Within r2SCAN+rVV10, one Re atom on free-standing monolayer 1H-MoSe2 with one Se vacancy in the upper face (at the transition state for passing through) (remark: the top is a crossing of two electronic states) is found to have a z (mid-plane of the sheet = 0) of -2.91 Å, a Re Bader charge of 0.47 e, a Hirshfeld magnetic moment of Re of 4.00 μB, a net spin moment of 3 μB, a shortest Re-Se distance of 2.43 Å and a shortest Re-Mo distance of 2.82 Å.
Within r2SCAN+rVV10, one Y atom on a free-standing octahedral (1T) TiS₂ monolayer missing one S atom from its upper face (TS for passing through the sheet) is found to have a z (mid-plane of the sheet = 0) of -1.83 Å, an Y Bader charge of 2.01 e, a Hirshfeld magnetic moment of Y of 0.04 μB, a net spin moment of 4.98 μB, a shortest Y-S distance of 2.49 Å and a shortest Y-Ti distance of 3.58 Å.
Within r2SCAN+rVV10, one Zr atom on a free-standing octahedral (1T) TiS₂ monolayer missing one S atom from its upper face (at the site of strongest binding) (remark: the atom pulls one of the sheet's from its place; a lower state that displaces an atom of the sheet isn't counted) is found to have a z (mid-plane of the sheet = 0) of 1.49 Å, a Zr Bader charge of 1.78 e, a shortest Zr-S distance of 2.31 Å and a shortest Zr-Ti distance of 3.02 Å.